Simulation summary

tetragonal HfTa2Mn3 (space group #123) by PBEsol -> C13 124.2 GPa, C33 417.6 GPa, C44 71.16 GPa, largest atomic spin magnetic moment 0.133 μ_B, ν_VRH 0.312, polycrystalline longitudinal sound velocity 5.100 km/s
ScVO3 (space group R-3) by PBEsol -> C13 149.7 GPa, C33 273.4 GPa, C44 83.13 GPa, largest atomic spin magnetic moment 1.538 μ_B, ν_VRH 0.374, polycrystalline longitudinal sound velocity 7.914 km/s
tetragonal Zr5FeZn4 (space group #123) by PBEsol -> C13 104.0 GPa, C33 155.0 GPa, C44 32.13 GPa, largest atomic spin magnetic moment 0.963 μ_B, ν_VRH 0.364, polycrystalline longitudinal sound velocity 4.835 km/s
monoclinic Pb3CdSnTe5 (space group #8) by PBEsol (remark: doubtful: it relaxed to a cell whose proportions differ from the given one's by over 8%) -> C13 37.47 GPa, C33 66.21 GPa, C44 26.14 GPa, ν_VRH 0.311, polycrystalline longitudinal sound velocity 3.088 km/s, transverse wave speed cT in a polycrystalline solid 1.617 km/s
tetragonal Fe3Co4 (space group #139) by PBEsol -> C13 179.3 GPa, C33 311.2 GPa, C44 151.9 GPa, largest atomic spin magnetic moment 2.730 μ_B, ν_VRH 0.288, polycrystalline longitudinal sound velocity 6.502 km/s
tetragonal Nb4Mn5Al (space group #123) by PBEsol -> C13 135.5 GPa, C33 391.3 GPa, C44 63.39 GPa, largest atomic spin magnetic moment 0.632 μ_B, ν_VRH 0.325, polycrystalline longitudinal sound velocity 6.396 km/s
tetragonal Hf3Mn2Ir (space group #123) by PBEsol -> C13 127.9 GPa, C33 340.1 GPa, C44 60.17 GPa, largest atomic spin magnetic moment 0.380 μ_B, ν_VRH 0.333
rhombohedral Ta2AlC (space group #160) by PBEsol -> C13 130.4 GPa, C33 347.0 GPa, C44 154.2 GPa, ν_VRH 0.238, polycrystalline longitudinal sound velocity 5.684 km/s, transverse wave speed cT in a polycrystalline solid 3.335 km/s [observed: Ta2AlC (211 MAX phase, P63/mmc): Poisson's ratio = 0.2, longitudinal speed of sound = 5350 m/s, transverse speed of sound = 3250 m/s]